Calculated properties

With r2SCAN molecular dynamics, we obtain for the recoil ejection of AlF from the surface of clean Al(111) surface after addition of 4.8 F/nm² (kick along the outward normal to the group AlF as a whole with ligands that it shared with its neighbours, which has 8 Al-Al and 1 F-Al bonds to the surface and whose Al lies 4.36 Å below the highest atom, 0.83 nm² cell at 0 K, one trajectory after a recoil of 5.486 eV) a m(AlF) within the atomic spheres at t = 12.57 fs of 0.00 Bohr magnetons, a m(AlF) within the atomic spheres at t = 25 fs of 0.00 Bohr magnetons, a m(AlF) within the atomic spheres at t = 38.59 fs of 0.00 Bohr magnetons, a m(AlF) within the atomic spheres at t = 59.81 fs of 0.00 Bohr magnetons, a m(AlF) within the atomic spheres at t = 88.81 fs of 0.00 Bohr magnetons and a m(AlF) within the atomic spheres at t = 118.23 fs of 0.05 Bohr magnetons.